First-principles data

According to r2SCAN+rVV10, amorphous HfO2 with 6.7 OH per nm², after replacing 5.0 OH per nm² by F (1.20 nm² cell) (remark: a rebuilt layer, which a real surface needn't reach; one patch of a glass that a learned potential made) has a shift of the vacuum level from the unmodified surface (against the potential deep in the slab) of 1.40 eV.